Calculated properties

low-density amorphous InGaZnO4 (4.75 g/cm³), O atom (bonded to 2 In and 1 Ga at 1.84 to 2.19 Å), quenched sample no. 4, free of defects / LAK on r²SCAN geometries (remark: such values missed their lab check; a learned potential made the glass) / quadrupole coupling C_Q of ¹⁷O: 4.77 MHz